DFT results

## (11-20)-oriented Pd2LaBaP2 surface (space group P-3m1, No. 164), 4.2 Å thick
HSE06 results
remark: doubtful: it includes the strain energy of another functional's geometry
surface energy: 1.0 J/m2

## (100)-oriented MoZrGe surface (space group Pnma, No. 62), 7.0 Å thick
r2SCAN results
surface energy: 2.8 J/m2

## Mg2InBi (space group Pmmn), (100) surface, 10.5 Å film
LDA results
remark: doubtful: it includes the strain energy of another functional's geometry
surface energy: 0.5 J/m2

## (11-20)-oriented MgCa2O3 surface (space group P-3m1, No. 164), 6.5 Å thick
rev-vdW-DF2 results
remark: doubtful: it includes the strain energy of another functional's geometry
surface energy: 1.6 J/m2

## B2 ScZn (space group Pm-3m), (110) surface, 7.0 Å film
r2SCAN+D3(BJ)-ATM results
surface energy: 1.6 J/m2

## (001)-oriented Ni7Zr2 surface (space group C2/m, No. 12), 17.9 Å thick
LDA results
remark: doubtful: it includes the strain energy of another functional's geometry
surface energy: 2.7 J/m2

## (101)-oriented Sn2Rh2Sr surface (space group I4/mmm, No. 139), 8.2 Å thick
r2SCAN+SOC results
surface energy: 1.2 J/m2

## (11-20)-oriented Ni4LaCaGe2 surface (space group P-6m2, No. 187), 10.2 Å thick
PET-OMat-S (machine-learned potential) results
surface energy: 1.2 J/m2

## (010)-oriented Ni3Te2Se4 surface (space group C2/m, No. 12), 3.7 Å thick
HSE03 results
remark: doubtful: it includes the strain energy of another functional's geometry
surface energy: 0.4 J/m2

## (010)-oriented Cu5Sc6Mg surface (space group Cmmm, No. 65), 13.8 Å thick
r2SCAN results
surface energy: 1.3 J/m2

## (101)-oriented ZnBaSe2 surface (space group P4_2/m, No. 84), 8.5 Å thick
r2SCAN+SOC results
remark: doubtful: it includes the strain energy of another functional's geometry
surface energy: 0.3 J/m2

## (100)-oriented Sn2RhLa surface (space group Cmcm, No. 63), 4.5 Å thick
HSE12s results
remark: doubtful: it includes the strain energy of another functional's geometry
surface energy: 1.0 J/m2

## (100)-oriented Co2Fe3Mn surface (space group Cmmm, No. 65), 7.9 Å thick
vdW-DF-cx results
remark: doubtful: it includes the strain energy of another functional's geometry
surface energy: 3.2 J/m2

## (10-10)-oriented Ti2Si surface (space group P6_3/mmc, No. 194), 7.6 Å thick
HSEsol results
remark: doubtful: it includes the strain energy of another functional's geometry
surface energy: 2.8 J/m2

## (100)-oriented Al2AuBaGe surface (space group I4mm, No. 107), 8.9 Å thick
PET-MAD-S 1.6 (machine-learned potential) results
surface energy: 1.0 J/m2

## (100)-oriented NiNb2 surface (space group I4/mcm, No. 140), 9.2 Å thick
LDA results
remark: doubtful: it includes the strain energy of another functional's geometry
surface energy: 2.8 J/m2

## (100)-oriented GaAu5Sr surface (space group I-4m2, No. 119), 7.1 Å thick
HSE06 results
remark: doubtful: it includes the strain energy of another functional's geometry
surface energy: 0.8 J/m2

## (100)-oriented Pt2Nb surface (space group Immm, No. 71), 5.6 Å thick
r2SCAN+SOC results
surface energy: 2.4 J/m2

## (10-10)-oriented Nb2ZrCN2 surface (space group P-3m1, No. 164), 8.2 Å thick
HSE06 results
remark: doubtful: it includes the strain energy of another functional's geometry
surface energy: 2.3 J/m2

## Ir3Si (space group I4/mcm), (101) surface, 4.4 Å film
vdW-DF2 results
remark: doubtful: it includes the strain energy of another functional's geometry
surface energy: 1.7 J/m2

## B2 PtAl (space group Pm-3m), (110) surface, 6.5 Å film
vdW-DF-cx results
remark: doubtful: it includes the strain energy of another functional's geometry
surface energy: 1.4 J/m2

## (100)-oriented Co2Y2Mg3 surface (space group Cmmm, No. 65), 3.7 Å thick
PBEsol results
surface energy: 1.2 J/m2

## (010)-oriented MoTaSi surface (space group Ima2, No. 46), 9.0 Å thick
HISS results
remark: doubtful: it includes the strain energy of another functional's geometry
surface energy: 3.5 J/m2

## (001)-oriented PdYMg surface (space group Pnma, No. 62), 4.3 Å thick
PET-MAD-S 1.6 (machine-learned potential) results
surface energy: 1.0 J/m2

## (11-20)-oriented HgSnS2 surface (space group R-3m, No. 166), 5.4 Å thick
PET-OMAD-S (machine-learned potential) results
surface energy: 0.5 J/m2

## YbFe4Ge2 (space group P42/mnm), (001) surface, 9.4 Å film
r2SCAN results
remark: doubtful: it includes the strain energy of another functional's geometry
surface energy: 1.5 J/m2

## (100)-oriented Cu2ErSi2 surface (space group I4/mmm, No. 139), 5.9 Å thick
PBEsol results
surface energy: 1.7 J/m2

## (111)-oriented dinickel silicide surface (space group Fm-3m, No. 225), 15.2 Å thick
LDA results
remark: doubtful: it includes the strain energy of another functional's geometry
surface energy: 1.7 J/m2

## (10-10)-oriented SnZn3Y4 surface (space group R-3m, No. 166), 5.8 Å thick
PET-OMAD-S (machine-learned potential) results
surface energy: 1.1 J/m2

## (11-20)-oriented MoZrTi2C4 surface (space group R3m, No. 160), 7.8 Å thick
LDA results
remark: doubtful: it includes the strain energy of another functional's geometry
surface energy: 3.6 J/m2

## MgCdZnTe3 (space group Cm), (010) surface, 4.5 Å film
PET-OMat-S (machine-learned potential) results
surface energy: 0.2 J/m2

## MgZr3Co2 (space group P4/mmm), (110) surface, 8.6 Å film
r2SCAN results
remark: doubtful: it includes the strain energy of another functional's geometry
surface energy: 1.5 J/m2